First-principles data

Formula & System & Functional & Remark & ¹⁷O quadrupolar coupling constant C_Q [MHz] \\
\hline
InGaZnO$_4$ (amorphous, quench rate = 3 K/ps) & O atom (bonded to 3 In and 1 Zn at 2.05 to 2.15 Å), pristine, quenched model 8 & LAK on r2SCAN geometries & such values missed their lab check; a learned potential made the glass & -2.58 \\